crystal; symmetry; system; functional; remark; result
MgMoRh₂; Cmmm; -; DFT (r2SCAN); -; "lattice constant a 4.036 Å; lattice constant b 4.044 Å; lattice constant c 7.198 Å; density 9.219 g/cm³; mean distance to the nearest neighbour 2.693 Å; mean distance from Mo to its 12 nearest neighbours 2.742 Å"
TaMo4CN4; P3m1; -; DFT-PBEsol; -; bulk modulus 374 GPa
CaO₃Sr₂; P3̄m1; -1% biaxial strain in the (0001) plane; DFT (r2SCAN); -; computed band gap 3.80 eV
Heusler AlNbRu₂; -; -; AM05+SOC; -; density of states within about 0.2 eV of the Fermi level 0.084 states/eV per atom
AlNbO₆Sn₂; Pmm2; on the lattice of Pb2AlNbO6; DFT (LDA); -; computed smallest direct gap 1.326 eV
Mo₂Si; I4/mmm; -; rVV10; -; "density of states within about 0.2 eV of the Fermi level 0.727 states/eV per atom; mean Fermi velocity 3.919 10⁵ m/s"
S₆Sn₂V; R3̄; -; HSE06+D3(BJ); without LO-TO splitting; highest zone-center phonon 343 cm-1
Cu₂InO₄Sc; P2/m; -; MS0; -; formation energy -1.88 eV/atom
Cd2Zn2SeTe3; P3m1; -; WC; doubtful: it includes the strain energy of another functional's geometry; formation energy -0.39 eV/atom
As₃Ga₅PSb; R3m; -; GFN1-xTB (tight binding); -; "elastic constant C44 22.78 GPa; Poisson's ratio (Hill average) 0.323; Vickers hardness (empirical estimate) 3.516 GPa; longitudinal speed of sound in a polycrystal 4.266 km/s; transverse speed of sound in a polycrystal 2.183 km/s; elastic Debye temperature 250.1 K"
AsMg₂P₃Sn₂; C2; +1.5% biaxial strain in the (001) plane; DFT (LDA); -; "energy relative to the unstrained cell 3.193 meV/atom; mean in-plane stress, positive in tension 1.339 GPa"
Mg₂MoPt₃; P4/mmm; -; hybrid DFT (HSE06); without LO-TO splitting; highest zone-center phonon 305 cm-1
As₄Ge₄NbTaTi₂; I4mm; -; TM; -; volume 16.4 Å³/atom
SnGe4; Imma; +2.4% biaxial strain in the (100) plane; GFN1-xTB (tight binding); -; "energy relative to the unstrained cell 8.620 meV/atom; mean in-plane stress, positive in tension 2.102 GPa"
In4Sn2SeS; I-4; -; DFT (LDA); -; "highest zone-centre vibration of the computed cell 231.1 cm⁻¹; energy of mixing from In2SnSe and In2SnS in the I-42d structure 1.191 meV/atom"
BrCdCl₅Fr₂Mn; Cm; -; r²SCAN+rVV10; -; magnetic moment 0.50 μB/atom